DFT results

According to r2SCAN, with independent particles, Mo3Si4 in I4/mmm has a film's extinction coefficient k at 193 nm of 3.17 and a film's refractive index n at 193 nm of 2.71.

According to r2SCAN, with independent particles, ZnNi2Sc2 in Immm, #71 has a film's extinction coefficient k at 193 nm of 1.70 and a film's refractive index n at 193 nm of 1.00.

At the r2SCAN, with independent particles level, ZnNi3 in Pm-3m, #221 shows a film's extinction coefficient k at 193 nm of 1.80 and a film's refractive index n at 193 nm of 1.20.

According to r2SCAN, with independent particles, PtPr in Cmcm, #63 has a film's extinction coefficient k at 193 nm of 1.92, a film's refractive index n at 193 nm of 1.43 and a thickness for an optical density of 3 at 193 nm of 57 nm.

At the r2SCAN+rVV10, with independent particles level, η-carbide-type Zn3Zr3O shows a film's extinction coefficient k at 193 nm of 2.52 and a film's refractive index n at 193 nm of 1.39.

According to r2SCAN, with independent particles, Bi4CuLa2 in P-4m2, #115 has a film's extinction coefficient k at 193 nm of 1.77, a film's refractive index n at 193 nm of 1.31 and a thickness for an optical density of 3 at 193 nm of 62 nm.

At the r2SCAN, with independent particles level, Zr4C3O in Cmmm, #65 shows a film's extinction coefficient k at 193 nm of 1.81, a film's refractive index n at 193 nm of 2.25 and a thickness for an optical density of 3 at 193 nm of 58 nm.

According to r2SCAN, with independent particles, Sn2PtBa in Cmcm, #63 has a film's extinction coefficient k at 193 nm of 2.01 and a film's refractive index n at 193 nm of 1.39.

According to r2SCAN, with independent particles, Ag3Ge in I4/mmm has a film's extinction coefficient k at 193 nm of 1.68 and a film's refractive index n at 193 nm of 1.12.

At the r2SCAN, with independent particles level, tau-AlMn in P4/mmm, #123 shows a film's extinction coefficient k at 193 nm of 2.27, a film's refractive index n at 193 nm of 1.64 and a thickness for an optical density of 3 at 193 nm of 47 nm.

According to r2SCAN, with independent particles, Ti3CBi in Cmcm, #63 has a film's extinction coefficient k at 193 nm of 2.44, a film's refractive index n at 193 nm of 1.46 and a thickness for an optical density of 3 at 193 nm of 44 nm.

According to r2SCAN, with independent particles, Y5Ge2O12 in C2/m, #12 has a film's extinction coefficient k at 193 nm of 0.27 and a film's refractive index n at 193 nm of 2.48.

At the r2SCAN, with independent particles level, Ti3CN2 in Immm, #71 shows a film's extinction coefficient k at 193 nm of 2.13 and a film's refractive index n at 193 nm of 2.06.

According to r2SCAN with the gap of HSE06, with independent particles, double perovskite IrZnNd2O6 has a film's extinction coefficient k at 193 nm of 1.03, a film's refractive index n at 193 nm of 2.74 and a thickness for an optical density of 3 at 193 nm of 99 nm.

At the r2SCAN, with independent particles level, Hg2CuSe3 in Imm2, #44 shows a film's extinction coefficient k at 193 nm of 1.45 and a film's refractive index n at 193 nm of 2.03.

At the r2SCAN with the gap of HSE06, with independent particles level, V2Si2O7 in P-1, #2 shows a film's extinction coefficient k at 193 nm of 0.22 and a film's refractive index n at 193 nm of 2.02.

According to r2SCAN, with independent particles, Pt4GdCa in F-43m, #216 has a film's extinction coefficient k at 193 nm of 1.57, a film's refractive index n at 193 nm of 1.59 and a thickness for an optical density of 3 at 193 nm of 69 nm.

According to r2SCAN, with independent particles, L12 CuNi3 has a film's extinction coefficient k at 193 nm of 1.91 and a film's refractive index n at 193 nm of 1.18.

At the r2SCAN+U with the gap of HSE06, with independent particles level, VTi2O5 in C2/c, #15 shows a film's extinction coefficient k at 193 nm of 1.17 and a film's refractive index n at 193 nm of 2.19.

At the r2SCAN, with independent particles level, η-Mn3Mo3C shows a film's extinction coefficient k at 193 nm of 2.43, a film's refractive index n at 193 nm of 1.52 and a thickness for an optical density of 3 at 193 nm of 45 nm.

At the r2SCAN+rVV10, with independent particles level, Al2Ba3Ge3 in Cmcm, #63 shows a film's extinction coefficient k at 193 nm of 1.87 and a film's refractive index n at 193 nm of 0.86.

At the r2SCAN, with independent particles level, C15 Mg2La shows a film's extinction coefficient k at 193 nm of 1.69, a film's refractive index n at 193 nm of 0.32 and a thickness for an optical density of 3 at 193 nm of 72 nm.

According to r2SCAN, with independent particles, Al4Tb in Imma, #74 has a film's extinction coefficient k at 193 nm of 2.42 and a film's refractive index n at 193 nm of 0.63.

According to r2SCAN+rVV10, with independent particles, Mg2GaSn in Amm2 has a film's extinction coefficient k at 193 nm of 2.03 and a film's refractive index n at 193 nm of 0.40.